Simulation summary

DFT (PBEsol) predicts that substitutional F on the O site in the TiN(001)/m-HfO2(010)/TiN(001) metal–insulator–metal stack (2.1 Å from the electrode's outer plane at interface 1, at a site bonded to 3 Hf + 1 Ti, 9.4×10¹³ per cm²) (remark: one site in one model; includes another atom's leaving its site; includes a wider rearrangement of the stack; only its sign was checked against measurements) has a ΔΦ_B,n (> 0 when the effective work function increases) of -0.19 eV.

DFT (PBEsol) gives a Ti vacancy in a stack of monoclinic ZrO2(010) between TiN(001) electrodes with 5.5 more O per nm² (4.3 Å inside the electrode from interface 1, at a site bonded to 6 N, 9.2×10¹³ per cm²) (remark: one site in one model; only its sign was checked against measurements) a ΔΦ_B,n (> 0 when the effective work function increases) of 0.02 eV.

r2SCAN meta-GGA predicts that a Ta vacancy in a stack of monoclinic HfO2(001) between TaN(001) electrodes (in the electrode's outer plane at interface 1, at a site bonded to 4 N + 1 O, 7.5×10¹³ per cm²) (remark: one site in one model; includes another atom's leaving its site; another form of the defect shifts it differently; includes a wider rearrangement of the stack; only its sign was checked against measurements) has a ΔΦ_B,n (> 0 when the effective work function increases) of -0.15 eV.

HSE06 hybrid DFT predicts that substitutional N at the O site in orthorhombic Hf0.5Zr0.5O2 between TiN(111) electrodes with an excess of 5.6 O per nm² (1.3 Å from the electrode's outer plane at interface 2, at a site bonded to 3 Ti + 1 Zr, 6.3×10¹³ per cm²) (remark: one site in one model; run without spin; only its sign was checked against measurements) has a ΔΦ_B,n (> 0 when the effective work function increases) of 0.08 eV.

HSE06 hybrid DFT predicts that O vacancy (V_O) in an MIM stack of amorphous SiO2 with TiN(001) electrodes, 1.7 more O atoms/nm² (3.8 Å from the electrode's outer plane at interface 2, in the amorphous SiO2, at a site bonded to 2 Si, 8.6×10¹³ per cm²) (remark: one site in one model; only its sign was checked against measurements) has a ΔΦ_B,n (> 0 when the effective work function increases) of -0.09 eV.